Calculated properties

| compound | symmetry | case | functional | remark | ²⁹Si a_iso [MHz] | silicon-29 dipolar hyperfine coupling constant (A∥ − A_iso)/2 [MHz] |
|---|---|---|---|---|---|---|
| diamond cubic Si | Fd-3m | Sb on Si's site next to interstitial Si, charge 0, spin 1/2, about Cs symmetry, nucleus: Si with 4 Si at 2.29 to 2.44 Å, part of the defect, 3.05 Å from the atom with the most spin | DD-PBE0 on HSE06 geometries | the isotropic part lacks core polarization | -6.34 | -7.66 |
| 3C-SiC | - | N_{C}-V_{C}, 3C polytype, charge 0, spin 1/2, about Cs symmetry, nucleus: Si with 4 C at 1.88 to 1.89 Å, 3.06 Å from the atom with the most spin, mean of 2 alike | PBEsol on HSE06 geometries | the isotropic part lacks core polarization | -11.9 | -1.86 |
| beta-Si₃N₄ | - | V_{N}-Hᵢ, charge -1, spin 1/2, on the N site with 3 Si at a mean 1.74 Å, about C1 symmetry, nucleus: Si with 4 N at 1.73 to 1.74 Å, 3.08 Å from the atom with the most spin | DD-PBE0 on HSE06 geometries | this charge is never the stable one; the isotropic part lacks core polarization | -48.7 | -2.95 |
| alpha-quartz SiO2 | P3221 | Cr on Si's site, charge -2, spin 2, about C2 symmetry, nucleus: Si with 4 O at 1.56 to 1.65 Å, 3.11 Å from the atom with the most spin, mean of 2 alike | PBEsol on HSE06 geometries | the isotropic part lacks core polarization | -0.13 | -0.53 |